DFT results

[r²SCAN+rVV10] Ni1 Se4 Sn1 [C2/m, No. 12]: atomic volume = 22.0 Å^3/atom
[DFT (r2SCAN)] H2 Li2 Pt1 [Immm, No. 71]: ε2^inter(0.5 eV) = 31, ε2^inter(0.75 eV) = 34, ε2^inter(1 eV) = 33, ε2^inter(1.25 eV) = 11, ε2^inter(1.5 eV) = 5.5, ε2^inter(2 eV) = 2.3
[r²SCAN+U] Ga1 Ni1 O4 Rh1 [P4122, No. 91]: ⟨q_Bader⟩(Ni) = 1.34 e, ⟨q_Bader⟩(Ga) = 1.91 e, ⟨q_Bader⟩(Rh) = 1.38 e, ⟨q_Bader⟩(O) = -1.16 e
[DFT (r2SCAN)] In8 Ni1 Y2 [P4/mmm, No. 123]: ε2^inter(0.5 eV) = 68, ε2^inter(0.75 eV) = 52, ε2^inter(1 eV) = 38, ε2^inter(1.25 eV) = 34, ε2^inter(1.5 eV) = 34, ε2^inter(2 eV) = 31
[r²SCAN+rVV10] Rb2 Sr1 Te4 U1 [P2/m, No. 10]: electron effective mass along the b axis = 1.7 m0, electron effective mass at 7° from the a axis = 4.1 m0, effective electron mass at 7° to the ab-plane normal = 24 m0
[r²SCAN+rVV10] C4H12O14P2Zn [P-1, No. 2]: Vzz(Zn) = -2.23 ×10²¹ V/m², asymmetry parameter η of the Zn EFG tensor = 0.77, magnitude of e²qQ/h at the Zn site = 6.59 MHz, highest NQR transition frequency for Zn = 1.81 MHz, Vzz(P) = -4.94 ×10²¹ V/m², asymmetry parameter η of the P EFG tensor = 0.83
[DFT (r2SCAN)] elpasolite Cs2NaBiF6: Pugh ratio (K/G) = 1.89, P-wave velocity VP = 3.44 km/s, shear wave velocity = 1.92 km/s, average speed of sound = 2.14 km/s, Debye temperature = 238 K, minimum lattice thermal conductivity κ_min = 0.57 W/m·K
[r²SCAN+U] Ag1 F6 Fe1 Ni1 [P-31c, No. 163]: E_hull = 34 meV atom⁻¹, density = 4.55 g/cm³
[r²SCAN+rVV10] C4H5N3BrCl [P-1]: effective hole mass along a direction tilted 16° from the normal to the b–c plane = 0.82 m0, effective mass of holes at 11° to the b-axis = 2.0 m0
[DFT (r2SCAN)] Mn1 Nb6 Rh1 [Pm-3, No. 200]: maximum spin moment within an atomic sphere = 3.31 μ_B
[DFT (r2SCAN)] Y3CrAl3Si2 [P-62m]: Vzz(Y) = -2.75 ×10²¹ V/m², asymmetry parameter η of the Y EFG tensor = 0.86, Vzz(Cr) = -2.19 ×10²¹ V/m², asymmetry parameter η of the Cr EFG tensor = 0.24, magnitude of e²qQ/h at the Cr site = 7.96 MHz, highest NQR transition frequency for Cr = 4.02 MHz
[r²SCAN+rVV10] Sr3GaAs3 [Cmce]: Ga–As nearest-neighbor distance = 2.49 Å, Sr–Ga nearest-neighbor distance = 3.11 Å, Sr–As nearest-neighbor distance = 3.15 Å